crystal	theory	remark	result
gallium phosphide (001) covered by hafnium	r2SCAN with HSE06 band edges	this method failed a lab check: a barrier's change between two contacts on one III–V crystal; this method failed a lab check: a barrier's change between two nitrides or other such compounds on Si or Ge	electron injection barrier 1.17 eV; hole injection barrier 1.06 eV
Sb on ZnS(110)	r2SCAN with HSE06 band edges	this method failed a lab check: a barrier's change between two contacts on one III–V crystal; this method failed a lab check: a barrier's change between two nitrides or other such compounds on Si or Ge	electron injection barrier 1.39 eV; hole injection barrier 1.97 eV
Fd-3m YPt2(100) on F-43m BeS(100)	r2SCAN+rVV10 with HSE06 band edges	this method failed a lab check: a barrier's change between two metals on one substrate	electron injection barrier 1.25 eV; hole injection barrier 2.83 eV
calcium sulfide (100) with a chromium tetraboride (101) overlayer	r2SCAN+rVV10 with HSE06 band edges	this method failed a lab check: a barrier's change between two metals on one substrate	electron injection barrier 1.38 eV; hole injection barrier 2.01 eV
P-6m2 TaN(10-11) on P63/m Si3N4(10-10)	r2SCAN+rVV10 with HSE06 band edges	this method failed a lab check: a barrier's change between two metals on one substrate	electron injection barrier 1.97 eV; hole injection barrier 3.83 eV
tetragonal germanium dioxide (100) with a molybdenum monoboride (001) overlayer	r2SCAN+rVV10 with HSE06 band edges	this method failed a lab check: a barrier's change between two metals on one substrate	electron injection barrier 0.572 eV; hole injection barrier 3.18 eV
AlInP2(112) [zincblende (110)] with a PtSn(10-10) overlayer	r2SCAN+rVV10 with HSE06 band edges	this method failed a lab check: a barrier's change between two metals on one substrate	electron injection barrier 1.50 eV; hole injection barrier 0.690 eV
potassium bromide (100) with an iron(100) overlayer	r2SCAN+rVV10 with HSE06 band edges	this method failed a lab check: a barrier's change between two metals on one substrate	electron injection barrier 1.45 eV; hole injection barrier 4.07 eV
copper(111)/La-terminated X1 oxyorthosilicate-structured lanthanum oxyorthosilicate (010) interface	r2SCAN+rVV10 with HSE06 band edges	-	electron injection barrier 2.54 eV
barium zirconate (110) with a gold(110) overlayer, fit 2	r2SCAN+rVV10 with HSE06 band edges	this method failed a lab check: a barrier's change between two metals on one substrate	electron injection barrier 1.89 eV; hole injection barrier 2.79 eV
calcium fluoride (110) with a tantalum disilicide (10-10) overlayer	r2SCAN+rVV10 with HSE06 band edges	this method failed a lab check: a barrier's change between two metals on one substrate	electron injection barrier 2.57 eV; hole injection barrier 6.92 eV
silver aluminum telluride (101) with a tetragonal molybdenum dioxide (101) overlayer	r2SCAN+rVV10 with HSE06 band edges	this method failed a lab check: a barrier's change between two metals on one substrate	electron injection barrier 1.44 eV; hole injection barrier 0.519 eV
silicon(110) covered by YGe	r2SCAN with HSE06 band edges	-	electron injection barrier 0.239 eV; hole injection barrier 0.880 eV
tungsten(110)/X1 oxyorthosilicate-structured lanthanum oxyorthosilicate (−101) interface	r2SCAN+rVV10 with HSE06 band edges	-	electron injection barrier 2.40 eV
Ni(001) on InTaO4(010) (wolframite structure)	r2SCAN+rVV10 with HSE06 band edges	-	electron injection barrier 2.04 eV
I41/amd Sn(110) on Fm-3m MgO(100), fit 2	r2SCAN+rVV10 with HSE06 band edges	this method failed a lab check: a barrier's change between two metals on one substrate	electron injection barrier 4.24 eV; hole injection barrier 2.46 eV